Computed values

Within BEEF-vdW, the neutral tin self-interstitial in hexagonal ZrMn6GaSn5 in No. 187 (cell size N_atoms = 39) (remark: doubtful) is found to have a net spin magnetization integrated over the cell of 41.62 μ_B.

The (11-20) surface of UHg2 in P6/mmm (5.1 Å film) was studied in HSE06, where its DOS within ~0.2 eV of E_F equals 0.544 states/eV per atom, its spin polarization around the Fermi energy equals -17.85 % and its maximum local spin moment equals 2.778 μ_B.

Within MACE-MPA-0 (machine-learned potential), trigonal CsAgSnCl6 in No. 149 is found to have a volume per atom of 36.5 Å³ per atom.

Within SG4, orthorhombic Ti2Pt3 in No. 63 is found to have a DOS within ~0.2 eV of E_F of 0.642 states/eV per atom.